- Al3GaTeSeS2 in Pm: DFT-PBEsol bulk modulus 36 GPa
- Mn2Ga5, (100) film, about 9 Å thick, with Al for the outermost Ga: DFT-HSE06 magnetic moment per atom 0.93 Bohr magnetons per atom
- Co3Ni in P63/mmc, Pt substituting for Ni, 1 in 6: DFT-r2SCAN density of electronic states g(E) within roughly 0.4 eV on either side of the Fermi level 0.670 states/eV per atom, spin polarization around the Fermi energy -60.32 %, net spin magnetisation per cell 35.7 μB, max. atomic spin moment ms 1.930 μB
- NbW2Mo5 in I4/mmm, neutral Mo-on-Nb antisite, 32-atom cell, from the pure elements: DFT-PBEsol E_form 0.44 eV
- intermetallic Au6AgSn8 in R-3: PET-OMat-S (machine-learned potential) formation enthalpy -0.13 eV/atom
- Hf2Mn3Ge4 in Fmmm: DFT-r2SCAN magnetic moment per atom 0.62 Bohr magnetons per atom
- A15 Nb3Te, lithium dopant on a niobium site, 16.7% Li-doped: HSE03 density of electronic states g(E) within roughly 0.4 eV on either side of the Fermi level 0.542 states/eV per atom
- Zr3GaO in Cmcm: SOGGA density of electronic states g(E) within roughly 0.4 eV on either side of the Fermi level 0.560 states/eV per atom